Computed values

Ta2Hf2C2SbP (space group P-6m2) / DFT (PBEsol) / modulus of rigidity 98 GPa / E 251 GPa
Sn9Ca2Ba4O24 (space group C2/m) / r2SCAN meta-GGA / modulus of rigidity 41 GPa / E 110 GPa